Computed values

Q: What does PBE+D3(BJ) give for TaW2MoS8 (Pmm2)?
A: The density of states N(E) averaged over approximately EF ± 0.4 eV is 0.218 states/eV per atom.

Q: What does DFT (PBEsol) give for Zr2GeSiO8 (C2/m)?
A: The hole eff. mass (directional harmonic avg.) is 1.736 m_0.

Task: estimate the DFT (r2SCAN) result for Al1 In1 N2 (P3m1, no. 156).
Answer: atomic volume 12.9 A^3/atom

Task: estimate the DFT (PBEsol) result for MnFe3Ni3Co (Pmm2) (at 6 GPa).
Answer: atomic volume 10.6 A^3/atom

Task: estimate the DFT (PBEsol) result for As1 F1 N1 Na1 (R3m, no. 160).
Answer: CBM effective mass 0.59 m_0

Task: estimate the DFT (PBE) result for Fe1 La2 O6 Ti1 (P4/mmm, no. 123).
Answer: density of states N(E) averaged over approximately EF ± 0.2 eV 0.289 states/eV per atom, degree of spin polarisation around EF -65.44 % and maximum local spin moment 3.004 μB

Task: estimate the DFT (PBE) result for Cr1 Na1 S4 Te1 (P2/m, no. 10).
Answer: density ρ 3.295 g/cm3, average nearest-neighbor distance 2.528 angstrom, cell parameter a 6.411 angstrom, lattice constant b 3.692 angstrom, lattice parameter c 7.263 angstrom and cell angle beta (conventional cell) 104.0 deg

Q: What does DFT-LDA give for S1 Se3 Te2 Zn6 (P3m1, no. 156)?
A: The theoretical band-gap energy is 0.33 eV.